SiH4* → SiH3* + H* on Rh(111) precovered with 11.9 F/nm², 1.01 nm² cell / r2SCAN+rVV10//rev-vdW-DF2 (remark: the same calculation in rev-vdW-DF2 missed its lab check on clean surfaces' barriers; it may split as it lands; the slab's lower magnetic state isn't used; the top lies below the separated reactants or products) / reaction barrier measured from the adsorbed reactant: 0.26 eV